Simulation summary

| Formula | Space group | Theory | Formation energy [eV per atom] |
|---|---|---|---|
| Cl4 Co1 Tl1 | P1, No. 1 | r²SCAN+U | -0.88 |
| Rb1 S2 Y1 | P-6m2, No. 187 | hybrid DFT (HSE06) | -2.04 |